Formula; Space group; Case; Functional; Remark; Overall reaction energy, normalized per atom removed [eV]
α-AlF3(01-12) with one added AlF3 unit; -; reaction Al* + 3 F* + TMEDA(g) → AlF3(TMEDA)(g) (TMEDA = tetramethylethylenediamine) at the added Al atom (originally bonded to 5 F), 1.92 nm² cell; ωB97M-V//r2SCAN+rVV10; not checked against measurements; 1.08
fluorinated β-Ga2O3(010), with 11.6 F per nm²; -; reaction Ga* + 3 F* + 2 CH3OH(g) → Ga vacancy + GaF(OCH3)2(g) + 2 HF(g) at a top Ga atom (originally bonded to 3 F and 2 O), 1.37 nm² cell; RPBE//r2SCAN+rVV10; "r2SCAN+rVV10 missed its lab check on which materials etch; the surface is metastable, as it has a lower form"; 2.78
(100) surface of β-ZrF₄ with one ZrF₄ unit added; -; reaction Zr* + 4 F* + Al(CH3)3(g) → ZrF3(CH3)(g) + AlF(CH3)2(g) at the added Zr atom (originally bonded to 6 F), periodic surface cell, 1.54 nm² in area; HSE06-D3(BJ)//r2SCAN+rVV10; r2SCAN+rVV10 missed its lab check on which materials etch; 1.85
ZnO (bulk); P63mc; etch reaction ZnO(s) + 2 HCl(g) + 2 pyridine(g) → ZnCl2(py)2(g) + H2O(g) (py = pyridine); HSE06-D3(BJ)//r2SCAN+rVV10; only r2SCAN+rVV10 has a lab check's verdict; -2.10
amorphous HfO2 with 6.7 F per nm²; -; reaction Hf* + 4 F* + 3 Al(CH3)3(g) → Hf vacancy + HfF(CH3)3(g) + 3 AlF(CH3)2(g) at a top Hf atom (originally bonded to 5 F and 1 O), 1.19 nm² cell; ωB97M-V//r2SCAN+rVV10; "r2SCAN+rVV10 missed its lab check on which materials etch; one patch of a glass that a learned potential made; the surface is metastable, as it has a lower form"; 5.17
amorphous Al2O3 with 7.2 F per nm²; -; reaction Al* + 3 F* + 2 CH4(g) → Al vacancy + AlF(CH3)2(g) + 2 HF(g) at a top Al atom (originally bonded to 2 O and 2 F), 1.11 nm² cell; RPBE//r2SCAN+rVV10; "r2SCAN+rVV10 missed its lab check on which materials etch; one patch of a glass that a learned potential made; the surface is metastable, as it has a lower form"; 5.30
LaF₃(0001); -; reaction La* + 3 F* + 3 CH4(g) → La vacancy + La(CH3)3(g) + 3 HF(g) at a top La atom (originally bonded to 9 F), periodic surface cell, 1.33 nm² in area; r2SCAN+rVV10; this method missed its lab check on which materials etch; 14.88
m-ZrO₂(1̄11) fluorinated to 18.0 F per nm²; -; reaction Zr* + 4 F* + 2 Hhfac(g) → Zr vacancy + ZrF2(hfac)2(g) + 2 HF(g) at a top Zr atom (originally bonded to already come out onto the surface, 6.4 Å from its site, and has 6 F), rebuilt surface structure, A_cell = 1.33 nm²; rev-vdW-DF2//r2SCAN+rVV10; "r2SCAN+rVV10 missed its lab check on which materials etch; the surface has many rebuilt forms, and lower ones may exist; the surface is metastable, as it has a lower form"; 1.80
crystalline Mo; Im-3m; etch reaction Mo(s) + CO(g) → Mo(CO)(g); r2SCAN+rVV10; -; 5.28
bulk NiCl2; R-3m; etch reaction NiCl2(s) + N2H4(g) → NiCl2(N2H4)(g); r2SCAN+rVV10; -; 1.20
five-coordinate site of ScF₃(100); -; reaction Sc* + 3 F* + 3 Hacac(g) → Sc vacancy + Sc(acac)3(g) + 3 HF(g) at a top Sc atom (originally bonded to 5 F), periodic surface cell, 1.62 nm² in area; r2SCAN+rVV10; "this method missed its lab check on which materials etch; the vacancy's form may be peculiar to r2SCAN+rVV10"; 4.13
HfF₄ (bulk); C2/c; etch reaction HfF4(s) + 4 HCl(g) → HfCl4(g) + 4 HF(g); ωB97M-V//r2SCAN+rVV10; only r2SCAN+rVV10 has a lab check's verdict; 3.53